DFT results

Within DFT (r2SCAN), a neutral palladium-on-phosphorus antisite defect (Pd_{P}) in tetragonal BaBiP₂Pd₄ (space group No. 123) (32-atom cell) is found to have an avg. 1NN radial relaxation around the defect (+ outward, − inward) of -0.115 Å and a maximum atomic displacement in the host lattice of 0.260 Å.
A substitutional nitrogen impurity at the carbon site (N_{C}) (site 1 of 6) in trigonal C₆Hf₄NbTi (space group No. 156) (1 in 24) was studied in DFT (PBEsol), where its near-Fermi-level density of states (DOS, window half-width ≈ 0.4 eV) equals 0.201 states/eV per atom.
Within DFT (r2SCAN), a neutral carbon vacancy (V_{C}) (next to 2 Hf, 1 Nb and 3 Ta) in monoclinic C₇HfNb₂Ta₄ (space group No. 12) (28-atom cell) is found to have an avg. 1NN radial relaxation around the defect (+ outward, − inward) of 0.069 Å and a maximum atomic displacement in the host lattice of 0.092 Å.
a monoclinic KRbSe₅(010) slab (space group No. 8) (21.0 Å film) was studied in r2SCAN+D3(BJ), where its ionization energy equals 4.53 eV.
Within DFT (LDA), Sb substituting for Te in 2H-WTe2 (space group P63/mmc) (1 in 16) (remark: doubtful: it includes the strain energy of another functional's geometry) is found to have an energy of substitution of 1.14 eV.
Within DFT (r2SCAN), a neutral native silver interstitial (Agᵢ) in orthorhombic AgLa₂Mg₄Rh (space group No. 38) (32-atom cell, from the pure elements) (remark: doubtful: a label or description may not fit the structure that was computed) is found to have a formation enthalpy of 0.53 eV.
orthorhombic Al₅Cu₂GaIr₈ (space group No. 38) was studied in DFT (r2SCAN), where its mean interatomic distance between aluminum and its 8 nearest neighbouring atoms equals 2.585 Å.
Within DFT (PBEsol), a neutral lanthanum-on-gold antisite defect (La_{Au}) in tetragonal AuLa₂LiO₂Te₂ (space group No. 115) (32-atom cell, from the pure elements) is found to have a formation enthalpy of -0.06 eV.
A neutral aluminum vacancy (V_{Al}) in tetragonal AlInZr₂ (space group No. 123) (32-atom cell, from the pure elements) was studied in MACE-MPA-0 (machine-learned potential), where its formation enthalpy equals 2.49 eV.
monoclinic AuLiS₂ (space group No. 12) was studied in hybrid DFT (HSE06), where its b equals 3.505 Å, its c equals 6.611 Å, its mass per unit volume equals 5.737 g cm⁻³, its mean nearest-neighbour (NN) spacing equals 2.397 Å and its lattice parameter β (conventional cell) equals 118.8 °.
HfZrN2 (space group P63/mmc) was studied in PET-OMat-S (machine-learned potential), where its enthalpy of formation equals -1.83 eV per atom.
Within hybrid DFT (HSE06), the (010) surface of Sc6SiSe5 (space group C2/m) (11.5 Å film) is found to have a near-Fermi-level density of states (DOS, window half-width ≈ 0.2 eV) of 0.420 states/eV per atom.